Simulation summary

A substitutional Ca impurity at the Hf site in HfN (space group Fm3̄m, #225) (chemical potentials bounded by the elemental phases or spontaneous vacancy formation, competing compounds not considered) was studied in r2SCAN (remark: not checked against measurements), where its heat of solution of bulk calcium at the Hf-rich limit equals -0.16 eV and its heat of solution of bulk calcium at the N-rich limit equals -1.04 eV.
Within r²SCAN+rVV10, one Kr atom in amorphous Sc2O3 (at one cell's lowest site, centred 0.8 Å from the nearest atom of the undisturbed glass, closest contact Kr to O 2.69 Å) (remark: not checked against measurements; a learned potential made the glass; bonds of the glass change) is found to have a solution energy (relative to the free gas, negative if bound) of 2.84 eV and a solution-energy zero-point correction ΔE_ZPE of 0.03 eV.
a single interstitial Ni atom in a-Hf₂Si₂O₅N₂ (q = -1 e, Fermi level in mid-gap, arithmetic mean over the global-minimum sites of the cells) was studied in r2SCAN (remark: not checked against measurements; a learned potential made the glass), where its heat of solution relative to bulk Ni equals 2.43 eV and its solution energy relative to a free nickel atom equals -2.16 eV.
Within RPBE on r²SCAN geometries, a substitutional Au impurity at the Si site in NiSi₂ (space group Fm3̄m, #225) (remark: not checked against measurements) is found to have a solution energy of Au relative to bulk Au and bulk Si of 0.20 eV.
Within RPBE on r²SCAN geometries, Re on Ir's site in IrSi (space group Pnma) (remark: not checked against measurements) is found to have a solution energy of Re relative to bulk Re and bulk Ir of 1.40 eV.
A substitutional Zr impurity at the W site in CW (space group P6̄m2, #187) (chemical potentials bounded by the elemental phases or spontaneous vacancy formation, competing compounds not considered) was studied in optB86b-vdW on r²SCAN geometries (remark: not checked against measurements; may not be converged with the cell's size), where its heat of solution of bulk zirconium at the W-rich limit equals 0.94 eV and its heat of solution of bulk zirconium at the C-rich limit equals 0.45 eV.
Within PBEsol on r²SCAN geometries, a single interstitial Au atom in a-Ti₃₈B₂₅N₃₇ (initially placed in the largest voids and relaxed, averaged over sites) (remark: not checked against measurements; a learned potential made the glass) is found to have a heat of solution relative to bulk Au of 1.62 eV.
Within DD-PBE0 on r²SCAN geometries, a single interstitial In atom in a-Zn₂SiO₄ (q = +3 e, Fermi level in mid-gap, arithmetic mean over the global-minimum sites of the cells) (remark: not checked against measurements; a learned potential made the glass) is found to have a solution energy relative to a free indium atom of -4.20 eV.